Computed values

formula, space group, case, functional, remark, result
amorphous phase of CaMgSi2O6, -, "reaction Mg-O + NH3 → Mg-NH2 + H-O of one molecule with one Mg-O bond, at one 2.1 Å bond picked for a low transition state, with the attacked Mg bonded to 5 O, and the leaving O to 1 Si, 2 Mg and 1 Ca at angles of 94°, 96° and 163° to the bond, in the product", r²SCAN+rVV10, a learned potential made the glass; other bonds change too, Bader charge on the attacked Mg atom 1.68 e; Bader charge on the leaving O atom -1.56 e; Bader charge on the N atom of the molecule -1.46 e; AIM charge on the hydrogen atom being transferred 0.66 e
gaseous NH2I, -, name: iodoamine, binary-encounter-Bethe (BEB) theory on Hartree-Fock orbitals with an ωB97M-V threshold, this method missed its lab check, peak electron-impact total ionization cross section (TICS) 7.75 Å²
gaseous Re(OH)4, -, name: tetrahydroxorhenium, binary-encounter-Bethe (BEB) theory on G0W0 levels//ωB97X-D3(BJ), not checked against measurements, peak electron-impact total ionization cross section (TICS) 14.0 Å²; energy of the electron-impact ionisation cross-section maximum 86 eV
tetragonal P42/nmc Hf0.5Zr0.5O2 with Ba substituting 6.25% of the cation sites and charge-compensating vacancies on 3.12% of the O sites, -, "clamped to the polar phase's (111) plane at 0% biaxial strain, in its own lowest orientation, one quasi-random Hf15Zr15Ba2O62 cell", DFT (r2SCAN), "the same calculation in r2SCAN+rVV10 missed its lab check; the tetragonal cell is distorted, and is tetragonal only on average", "mean static k value at fixed strain 30.2; static relative permittivity perpendicular to the film plane, strain held fixed, 4-fold axis inclined about 55° to the normal 29.4; lowest principal clamped static permittivity ε^S 24.2; middle principal static relative permittivity at fixed strain 30.5; highest principal component of the static clamped-strain permittivity 35.8"
amorphous indium-gallium oxide (1:5 In:Ga), -, "12 O atoms (those within 4 Å of the defect) at an O vacancy (charge 0; the missing O was bonded to 3 Ga; nearest metals Ga at 1.4 Å, Ga at 1.7 Å, Ga at 2.8 Å, Ga at 3.1 Å and Ga at 3.3 Å)", DFT (r2SCAN), not checked against measurements; a learned potential made the glass; includes a lasting rearrangement of the glass, "average O 1s XPS binding-energy shift (initial-state approximation, referenced to the same atoms without the defect) -0.14 eV"
SiO2(101) surface (α-cristobalite) bearing 4.9 OH/nm² as single silanols, -, "reaction O-MoCl4* + H2O2 → O-MoCl3(OOH)* + HCl (co-reactant's ligand exchange; following O-H* + MoCl5 → O-MoCl4* + HCl; the grafted Mo is bonded to one O of the surface), 1.63 nm² cell", HSE06-D3(BJ)//r²SCAN+rVV10 with a ωB97M-V cluster correction, r2SCAN+rVV10 missed its lab check on barriers; a lower path may exist; the saddle may be that of another motion, activation energy from the adsorbed state 0.97 eV; ΔE‡ measured from the infinitely separated reactants -0.01 eV
orthorhombic (Pca2_1) Hf0.5Zr0.5O2(001) ferroelectric capacitor with Ti-terminated TiN(111) electrodes at zero bias, -, "8 cation planes thick, ordered alloy, rock-salt TiN strained to fit the film, abrupt single-domain model, polarization counted from cubic fluorite, with 1/2 O removed and 1/2 N added for each outermost cation at its top interface, polarized toward the top interface, at the interface that the polarization points away from", r²SCAN+rVV10, not checked against measurements; the film became distorted at an interface, interlayer spacing between the last cation layer of the film and the first electrode layer 2.77 Å; Δz_buckling (first electrode layer) 0.18 Å; area-normalized Bader charge of the adjacent half-electrode 6.07 e/nm²; average Bader charge of the film's outermost O atoms -1.40 e; largest outward offset of the film's O from its terminal cation layer 1.68 Å
monoclinic zirconia, P21/c, "Ta_{Zr}-Sc_{Zr}, in its lowest form at each charge", DFT (r2SCAN), the supercell may bias an open shell's anisotropy; not checked against measurements, "strain derivative of the defect formation energy, dE_f/dε, for biaxial tension in the (001) plane, q = -1, E_F at the VBM 34 meV/%; strain derivative of the defect formation energy under uniaxial tension along [100], charge state -1, Fermi level at the VBM -29 meV/%"
reaction Co(iPr-amd)2* → Co(CH3CH(CH2)NC(CH3)NCH(CH3)CH3)(iPr-amd)* + H* on Co/Si-terminated CoSi(100) precovered with 2.6 CH3 per nm², -, "1.56 nm² cell, iPr-amd: N,N'-diisopropylacetamidinate", harmonic transition-state theory on optB88-vdW//rev-vdW-DF2, "the same calculation in rev-vdW-DF2 missed its lab check on clean surfaces' barriers; may be too fast, as any rise to the separated fragments isn't counted", "log10 of the reactive sticking probability at 300 °C, assuming no blocking by the layer 0.0"
adsorbate-free GaP(110), -, "etch step *PH2 + *PH → *P + PH3(g) (PH3 forming from PH2 and a neighbouring PH; once the site has reacted with 3 HCl), 1.25 nm² cell", RPBE//r²SCAN+rVV10, not checked against measurements; the initial surface may have a lower form; the product's form varies between like surfaces, "energy of reaction to form the isolated products 1.11 eV; E(adsorbed products) − E(reactants), before desorption 1.07 eV"
m-hafnium oxide, -, "Y_{Hf}-N_{O}, charge +3, spin 1/2, on the O site with 3 Hf at a mean 2.08 Å, about C1 symmetry, nucleus: Hf with 7 O at 2.02 to 2.26 Å and 1 N at 2.58 Å, 2.58 Å from the atom with the most spin", DD-PBE0 on HSE06 geometries, -, Voronoi spin population of the atom 0.001 electrons
the reaction HCOOH* → CHOH* + O* on Ru(0001) precovered with 1.3 (Cp) per nm², -, 1.59 nm² cell, RPBE//rev-vdW-DF2, not checked against measurements; an adsorbed state may be short-lived, "reaction energy relative to isolated adsorbed species, without coadsorbate interactions -0.14 eV"